Computed values

Sc$_{4}$AlGa$_{3}$O$_{12}$ in R3 | rSCAN (remark: doubtful: it includes the strain energy of another functional's geometry) | energy of mixing ΔE$_{mix}$ (reference states: ScGaO$_{3}$ and ScAlO$_{3}$, both in space group R32): 0.217 meV/atom